DFT-PBEsol gives monoclinic GeZr2TiO8 (space group C2/m, no. 12) (cell parameters taken from HfZr2TiO8) an effective mass of electrons of 0.71 mₑ.